Calculated properties

Calculations on the (11-20) surface plane of ClN3Na2 in R-3m with r2SCAN+rVV10 yield a γ_surf of 0.33 J m⁻².
With r²SCAN, we obtain for the (1 0 4) surface plane of BeSb4Zn in P4_1 (remark: may be polar) a γ_surf of 0.54 J m⁻².
With r²SCAN, we obtain for the (3 2 1) surface plane of BC8 Si a γ_surf of 1.21 J m⁻². When Si (Fd-3m) is measured, the surface energy is 1.24 J/m² (single crystal, solid-vapour).
Calculations on the (01-12) surface plane of CaNb2O6 in P-3 with r²SCAN yield a γ_surf of 0.84 J m⁻².
With GGA-PBEsol, we obtain for the (0001) surface of MgSi9C9 in P3m1 (remark: may be polar) a γ_surf of 3.16 J m⁻².
Calculations on the (1 1 0) surface plane of AuCl6Ge2Li in Pa-3 with r²SCAN yield a γ_surf of 0.13 J m⁻².
Calculations on the (0 0 1) surface plane of perovskite CoDyO3 (spin-paired calculation) with r2SCAN+U yield a γ_surf of 1.91 J m⁻².
With r2SCAN+rVV10, we obtain for the (1 0 0) surface plane of KLaP2S6 in P2_1/c a γ_surf of 0.19 J m⁻².
With r²SCAN, we obtain for the (0 0 1) surface plane of Nb7Zr in P4/mmm a γ_surf of 1.78 J m⁻².
Calculations on the (1 0 1) surface plane of G-type La2O7Si2 with r²SCAN (remark: perhaps lowered by a distortion) yield a γ_surf of 0.82 J m⁻².
Calculations on the (10-11) surface plane of Bi4CuGeIr7Se8Te3 in R3 with r²SCAN (remark: may be polar) yield a γ_surf of 1.01 J m⁻².
Calculations on the (0 1 0) surface plane of Al7GeSc3Zn in Pmmm with r²SCAN yield a γ_surf of 1.28 J m⁻².
With r2SCAN+rVV10, we obtain for the (1 1 0) surface plane of O8PbSn3 in Immm a γ_surf of 1.53 J m⁻².
With r2SCAN+rVV10, we obtain for the (1 0 0) surface plane of AsCoTe in P2_13 (spin-paired calculation) a γ_surf of 1.10 J m⁻².
Calculations on the (1 1 1) surface plane of Ni2O8Te3 in C2/c with r²SCAN yield a γ_surf of 0.45 J m⁻².
With r²SCAN, we obtain for the (0 0 1) surface plane of CuGa8Sc2 in P4/mmm a γ_surf of 1.06 J m⁻².
Calculations on the (10-11) surface plane of B6Sc2W in P6/mmm with r²SCAN yield a γ_surf of 3.01 J m⁻².
Calculations on the (1 1 1) surface plane of InK5Se4 in Pbca with r2SCAN+rVV10 yield a γ_surf of 0.30 J m⁻².
With r2SCAN+rVV10, we obtain for the (10-11) surface of Bi4CoRh3Te4 in R3 (no spin) a γ_surf of 0.96 J m⁻².
Calculations on the (110) surface of TaRuBi in F-43m with r2SCAN+rVV10 yield a γ_surf of 1.96 J m⁻².
Calculations on the (11-20) surface of Co2AlSi2 in P3m1 (no spin) with r²SCAN yield a γ_surf of 1.93 J m⁻².
With r²SCAN, we obtain for the (1 0 1) surface plane of B4NiV4 in Immm a γ_surf of 3.23 J m⁻².
Calculations on the (1 1 0) surface plane of O8Sr3Ta2 in C2/c with r²SCAN yield a γ_surf of 0.61 J m⁻².
Calculations on the (1 1 0) surface plane of Cu2S in Pn-3m with r2SCAN+rVV10 (remark: may be polar) yield a γ_surf of 0.74 J m⁻².
With r²SCAN, we obtain for the (2 1 1) surface plane of CaO4Pd3 in Pm-3n a γ_surf of 1.47 J m⁻².
With r²SCAN, we obtain for the (1 0 0) surface plane of As4Hf3 in I-43d a γ_surf of 0.88 J m⁻².
With r²SCAN, we obtain for the (0 1 0) surface plane of marcasite FeS2 (spin-paired calculation) a γ_surf of 1.39 J m⁻².
Calculations on the (10-11) surface plane of ordered Ga0.2Al0.8Sb in R3m with r2SCAN+rVV10 (remark: may be polar) yield a γ_surf of 0.92 J m⁻².
Calculations on the (110) surface of Na3BiSe3 in P213 with r2SCAN+rVV10 yield a γ_surf of 0.43 J m⁻².
With r²SCAN, we obtain for the (20-21) surface plane of Be2C3Ti2 in P6_3/mmc a γ_surf of 2.30 J m⁻².
With r²SCAN, we obtain for the (3 3 1) surface plane of Ba2BiCdO6 in Fm-3m a γ_surf of 0.80 J m⁻².
Calculations on the (3 3 1) surface plane of Ca2FO6Ta2 in Fd-3m (different surface termination) with GGA-PBEsol (remark: perhaps lowered by a distortion) yield a γ_surf of 0.74 J m⁻².